DFT results

silver metaborate (AgBO2) [#9], n-type conduction by HSE06 + spin-orbit coupling → Seebeck coefficient at 900 K (doping 1e+18 per cm³) -617 μV/K, Seebeck coefficient at 900 K (doping 1e+19 per cm³) -419 μV/K, Seebeck coefficient at 900 K (doping 1e+20 per cm³) -227 μV/K, Seebeck coefficient at 900 K (doping 1e+21 per cm³) -76 μV/K
Sb2TeS2 [#160], n-type conduction by r²SCAN + spin-orbit coupling (remark: The undoped crystal's own electrons and holes change the coefficient by 10 μV/K or more up to 10¹⁸ per cm³ at 600 K and up to 10¹⁹ at 900 K, and the second set's often at heavier doping and lower temperature too. Those values, of which some even have their sign reversed, hang on the gap, and on giving electrons and holes the same relaxation time. r2SCAN usually makes a gap too narrow. HSE06 gives these bands a gap of 0.70 eV) → Seebeck coefficient at 900 K (doping 1e+18 per cm³) 27 μV/K, Seebeck coefficient at 900 K (doping 1e+19 per cm³) -206 μV/K, Seebeck coefficient at 900 K (doping 1e+20 per cm³) -186 μV/K, Seebeck coefficient at 900 K (doping 1e+21 per cm³) -107 μV/K
BaTe3O8 [C2/c], electrons by HSE06 + spin-orbit coupling → Seebeck coefficient at 900 K (doping 1e+18 per cm³) -705 μV/K, Seebeck coefficient at 900 K (doping 1e+19 per cm³) -507 μV/K, Seebeck coefficient at 900 K (doping 1e+20 per cm³) -311 μV/K, Seebeck coefficient at 900 K (doping 1e+21 per cm³) -126 μV/K
SnGa4O8 [#12], n-type conduction by HSE06 + spin-orbit coupling → Seebeck coefficient at 900 K (doping 1e+18 per cm³) -476 μV/K, Seebeck coefficient at 900 K (doping 1e+19 per cm³) -282 μV/K, Seebeck coefficient at 900 K (doping 1e+20 per cm³) -113 μV/K
ScYLa2S6 [#14], n-type conduction by r²SCAN + spin-orbit coupling → Seebeck coefficient at 900 K (doping 1e+18 per cm³) -772 μV/K, Seebeck coefficient at 900 K (doping 1e+19 per cm³) -574 μV/K, Seebeck coefficient at 900 K (doping 1e+20 per cm³) -377 μV/K, Seebeck coefficient at 900 K (doping 1e+21 per cm³) -191 μV/K
Ca2Ba2Sb2O [#139], n-type conduction by HSE06 + spin-orbit coupling → Seebeck coefficient at 900 K (doping 1e+18 per cm³) -406 μV/K, Seebeck coefficient at 900 K (doping 1e+19 per cm³) -282 μV/K, Seebeck coefficient at 900 K (doping 1e+20 per cm³) -119 μV/K
ZrYF7 [#4], p-type conduction by r²SCAN + spin-orbit coupling (remark: The holes are so heavy that they may hop rather than move in bands, which the calculation assumes) → Seebeck coefficient at 900 K (doping 1e+18 per cm³) 844 μV/K, Seebeck coefficient at 900 K (doping 1e+19 per cm³) 646 μV/K, Seebeck coefficient at 900 K (doping 1e+20 per cm³) 448 μV/K, Seebeck coefficient at 900 K (doping 1e+21 per cm³) 251 μV/K
sodium bisulfide (NaSH) [#11], n-type conduction by r²SCAN + spin-orbit coupling → Seebeck coefficient at 900 K (doping 1e+18 per cm³) -570 μV/K, Seebeck coefficient at 900 K (doping 1e+19 per cm³) -375 μV/K, Seebeck coefficient at 900 K (doping 1e+20 per cm³) -202 μV/K, Seebeck coefficient at 900 K (doping 1e+21 per cm³) -79 μV/K
magnesium dititanate (MgTi2O5) [#15], n-type conduction by HSE06 + spin-orbit coupling → Seebeck coefficient at 900 K (doping 1e+18 per cm³) -815 μV/K, Seebeck coefficient at 900 K (doping 1e+19 per cm³) -617 μV/K, Seebeck coefficient at 900 K (doping 1e+20 per cm³) -419 μV/K, Seebeck coefficient at 900 K (doping 1e+21 per cm³) -224 μV/K
Au7Rb3 [#65], p-type conduction by r²SCAN + spin-orbit coupling (remark: The undoped crystal's own electrons and holes change the coefficient by 10 μV/K or more up to 10²¹ per cm³ at 300 K, up to 10²¹ at 600 K and up to 10²¹ at 900 K, and the second set's often at heavier doping and lower temperature too. Those values, of which some even have their sign reversed, hang on the overlap, and on giving electrons and holes the same relaxation time. r2SCAN can close a real gap. HSE06 gives these bands no gap) → Seebeck coefficient at 900 K (doping 1e+18 per cm³) -2 μV/K, Seebeck coefficient at 900 K (doping 1e+19 per cm³) -2 μV/K, Seebeck coefficient at 900 K (doping 1e+20 per cm³) -2 μV/K, Seebeck coefficient at 900 K (doping 1e+21 per cm³) 1 μV/K
marcasite-type RuAs2 [Pnnm], holes by HSE06 + spin-orbit coupling → Seebeck coefficient at 900 K (doping 1e+18 per cm³) 596 μV/K, Seebeck coefficient at 900 K (doping 1e+19 per cm³) 525 μV/K, Seebeck coefficient at 900 K (doping 1e+20 per cm³) 335 μV/K, Seebeck coefficient at 900 K (doping 1e+21 per cm³) 175 μV/K
cubic vacancy-ordered double perovskite rubidium hexaiodostannate(IV), p-type conduction by HSE06 + spin-orbit coupling → Seebeck coefficient at 900 K (doping 1e+18 per cm³) -129 μV/K, Seebeck coefficient at 900 K (doping 1e+19 per cm³) 358 μV/K, Seebeck coefficient at 900 K (doping 1e+20 per cm³) 308 μV/K, Seebeck coefficient at 900 K (doping 1e+21 per cm³) 137 μV/K
Zn3P2S8 [#118], n-type conduction by HSE06 + spin-orbit coupling → Seebeck coefficient at 900 K (doping 1e+18 per cm³) -666 μV/K, Seebeck coefficient at 900 K (doping 1e+19 per cm³) -468 μV/K, Seebeck coefficient at 900 K (doping 1e+20 per cm³) -272 μV/K, Seebeck coefficient at 900 K (doping 1e+21 per cm³) -106 μV/K
Ca6GeO8 [#225], n-type conduction by HSE06 + spin-orbit coupling → Seebeck coefficient at 900 K (doping 1e+18 per cm³) -526 μV/K, Seebeck coefficient at 900 K (doping 1e+19 per cm³) -329 μV/K, Seebeck coefficient at 900 K (doping 1e+20 per cm³) -149 μV/K
platinum(IV) sulfide (PtS2) [#166], n-type conduction by r²SCAN + spin-orbit coupling → Seebeck coefficient at 900 K (doping 1e+18 per cm³) -763 μV/K, Seebeck coefficient at 900 K (doping 1e+19 per cm³) -567 μV/K, Seebeck coefficient at 900 K (doping 1e+20 per cm³) -372 μV/K, Seebeck coefficient at 900 K (doping 1e+21 per cm³) -197 μV/K
CuTe2Br [#14], p-type conduction by r²SCAN + spin-orbit coupling (remark: The undoped crystal's own electrons and holes change the coefficient by 10 μV/K or more up to 10¹⁸ per cm³ at 600 K and up to 10²⁰ at 900 K, and the second set's often at heavier doping and lower temperature too. Those values, of which some even have their sign reversed, hang on the gap, and on giving electrons and holes the same relaxation time. r2SCAN usually makes a gap too narrow. HSE06 gives these bands a gap of 1.25 eV) → Seebeck coefficient at 900 K (doping 1e+18 per cm³) -200 μV/K, Seebeck coefficient at 900 K (doping 1e+19 per cm³) 96 μV/K, Seebeck coefficient at 900 K (doping 1e+20 per cm³) 372 μV/K, Seebeck coefficient at 900 K (doping 1e+21 per cm³) 188 μV/K
In2CuPS2 [#119], n-type conduction by HSE06 + spin-orbit coupling → Seebeck coefficient at 900 K (doping 1e+18 per cm³) -379 μV/K, Seebeck coefficient at 900 K (doping 1e+19 per cm³) -196 μV/K, Seebeck coefficient at 900 K (doping 1e+20 per cm³) -71 μV/K
aluminum orthovanadate (AlVO4) [#82], n-type conduction by HSE06 + spin-orbit coupling → Seebeck coefficient at 900 K (doping 1e+18 per cm³) -849 μV/K, Seebeck coefficient at 900 K (doping 1e+19 per cm³) -651 μV/K, Seebeck coefficient at 900 K (doping 1e+20 per cm³) -452 μV/K, Seebeck coefficient at 900 K (doping 1e+21 per cm³) -253 μV/K
wurtz-stannite AgCd2GaSe4 [Pmn21], electrons by r²SCAN + spin-orbit coupling → Seebeck coefficient at 900 K (doping 1e+18 per cm³) -356 μV/K, Seebeck coefficient at 900 K (doping 1e+19 per cm³) -176 μV/K, Seebeck coefficient at 900 K (doping 1e+20 per cm³) -61 μV/K
antimony(III) sulfide (Sb2S3) [#14], n-type conduction by r²SCAN + spin-orbit coupling → Seebeck coefficient at 900 K (doping 1e+18 per cm³) -700 μV/K, Seebeck coefficient at 900 K (doping 1e+19 per cm³) -503 μV/K, Seebeck coefficient at 900 K (doping 1e+20 per cm³) -310 μV/K, Seebeck coefficient at 900 K (doping 1e+21 per cm³) -142 μV/K
Y4O4S3 [#38], p-type conduction by HSE06 + spin-orbit coupling → Seebeck coefficient at 900 K (doping 1e+18 per cm³) 668 μV/K, Seebeck coefficient at 900 K (doping 1e+19 per cm³) 470 μV/K, Seebeck coefficient at 900 K (doping 1e+20 per cm³) 277 μV/K, Seebeck coefficient at 900 K (doping 1e+21 per cm³) 115 μV/K
Ge3Se2S [C2/m], electrons by HSE06 + spin-orbit coupling → Seebeck coefficient at 900 K (doping 1e+18 per cm³) 57 μV/K, Seebeck coefficient at 900 K (doping 1e+19 per cm³) -123 μV/K, Seebeck coefficient at 900 K (doping 1e+20 per cm³) -214 μV/K, Seebeck coefficient at 900 K (doping 1e+21 per cm³) -93 μV/K
LaTaO4 [Cmc21], electrons by r²SCAN + spin-orbit coupling → Seebeck coefficient at 900 K (doping 1e+18 per cm³) -759 μV/K, Seebeck coefficient at 900 K (doping 1e+19 per cm³) -561 μV/K, Seebeck coefficient at 900 K (doping 1e+20 per cm³) -365 μV/K, Seebeck coefficient at 900 K (doping 1e+21 per cm³) -179 μV/K
InMgDy [#189], p-type conduction by r²SCAN + spin-orbit coupling (remark: The undoped crystal's own electrons and holes change the coefficient by 10 μV/K or more up to 10²⁰ per cm³ at 300 K, up to 10²¹ at 600 K and up to 10²¹ at 900 K, and the second set's often at heavier doping and lower temperature too. Those values, of which some even have their sign reversed, hang on the overlap, and on giving electrons and holes the same relaxation time. r2SCAN can close a real gap. In the DFT code and without spin-orbit coupling, HSE06 gives these bands no gap) → Seebeck coefficient at 900 K (doping 1e+18 per cm³) -28 μV/K, Seebeck coefficient at 900 K (doping 1e+19 per cm³) -28 μV/K, Seebeck coefficient at 900 K (doping 1e+20 per cm³) -24 μV/K, Seebeck coefficient at 900 K (doping 1e+21 per cm³) 33 μV/K
Cu2ZnGeTe3S [Cm], electrons by r²SCAN + spin-orbit coupling (remark: The undoped crystal's own electrons and holes change the coefficient by 10 μV/K or more up to 10¹⁹ per cm³ at 300 K, up to 10²⁰ at 600 K and up to 10²⁰ at 900 K, and the second set's often at heavier doping and lower temperature too. Those values hang on the overlap, and on giving electrons and holes the same relaxation time. r2SCAN can close a real gap. HSE06 gives these bands a gap of 0.41 eV) → Seebeck coefficient at 900 K (doping 1e+18 per cm³) -12 μV/K, Seebeck coefficient at 900 K (doping 1e+19 per cm³) -25 μV/K, Seebeck coefficient at 900 K (doping 1e+20 per cm³) -104 μV/K, Seebeck coefficient at 900 K (doping 1e+21 per cm³) -75 μV/K
Se2S [#1], p-type conduction by r²SCAN + spin-orbit coupling (remark: The undoped crystal's own electrons and holes change the coefficient by 10 μV/K or more up to 10¹⁸ per cm³ at 900 K, and the second set's often at heavier doping and lower temperature too. Those values hang on the gap, and on giving electrons and holes the same relaxation time. r2SCAN usually makes a gap too narrow. HSE06 gives these bands a gap of 1.95 eV) → Seebeck coefficient at 900 K (doping 1e+18 per cm³) 757 μV/K, Seebeck coefficient at 900 K (doping 1e+19 per cm³) 585 μV/K, Seebeck coefficient at 900 K (doping 1e+20 per cm³) 388 μV/K, Seebeck coefficient at 900 K (doping 1e+21 per cm³) 196 μV/K
AgPS [#62], n-type conduction by r²SCAN + spin-orbit coupling (remark: The undoped crystal's own electrons and holes change the coefficient by 10 μV/K or more up to 10¹⁹ per cm³ at 600 K and up to 10²⁰ at 900 K, and the second set's often at heavier doping and lower temperature too. Those values hang on the gap, and on giving electrons and holes the same relaxation time. r2SCAN usually makes a gap too narrow. HSE06 gives these bands a gap of 0.89 eV) → Seebeck coefficient at 900 K (doping 1e+18 per cm³) -91 μV/K, Seebeck coefficient at 900 K (doping 1e+19 per cm³) -172 μV/K, Seebeck coefficient at 900 K (doping 1e+20 per cm³) -276 μV/K, Seebeck coefficient at 900 K (doping 1e+21 per cm³) -93 μV/K
GaGeO3 [#162], n-type conduction by r²SCAN + spin-orbit coupling → Seebeck coefficient at 900 K (doping 1e+18 per cm³) -484 μV/K, Seebeck coefficient at 900 K (doping 1e+19 per cm³) -289 μV/K, Seebeck coefficient at 900 K (doping 1e+20 per cm³) -119 μV/K
copper tungsten selenide (Cu2WSe4) [#111], n-type conduction by r²SCAN + spin-orbit coupling (remark: The undoped crystal's own electrons and holes change the coefficient by 10 μV/K or more up to 10¹⁸ per cm³ at 900 K, and the second set's often at heavier doping and lower temperature too. Those values hang on the gap, and on giving electrons and holes the same relaxation time. r2SCAN usually makes a gap too narrow. HSE06 gives these bands a gap of 1.59 eV) → Seebeck coefficient at 900 K (doping 1e+18 per cm³) -489 μV/K, Seebeck coefficient at 900 K (doping 1e+19 per cm³) -500 μV/K, Seebeck coefficient at 900 K (doping 1e+20 per cm³) -307 μV/K, Seebeck coefficient at 900 K (doping 1e+21 per cm³) -128 μV/K
TlAsF6 [R-3], electrons by HSE06 + spin-orbit coupling → Seebeck coefficient at 900 K (doping 1e+18 per cm³) -716 μV/K, Seebeck coefficient at 900 K (doping 1e+19 per cm³) -518 μV/K, Seebeck coefficient at 900 K (doping 1e+20 per cm³) -322 μV/K, Seebeck coefficient at 900 K (doping 1e+21 per cm³) -143 μV/K
Ba3Lu4O9 [R32], holes by r²SCAN + spin-orbit coupling (remark: The holes are so heavy that they may hop rather than move in bands, which the calculation assumes) → Seebeck coefficient at 900 K (doping 1e+18 per cm³) 858 μV/K, Seebeck coefficient at 900 K (doping 1e+19 per cm³) 660 μV/K, Seebeck coefficient at 900 K (doping 1e+20 per cm³) 462 μV/K, Seebeck coefficient at 900 K (doping 1e+21 per cm³) 265 μV/K
ZnK4As2 [#166], n-type conduction by r²SCAN + spin-orbit coupling → Seebeck coefficient at 900 K (doping 1e+18 per cm³) -470 μV/K, Seebeck coefficient at 900 K (doping 1e+19 per cm³) -278 μV/K, Seebeck coefficient at 900 K (doping 1e+20 per cm³) -113 μV/K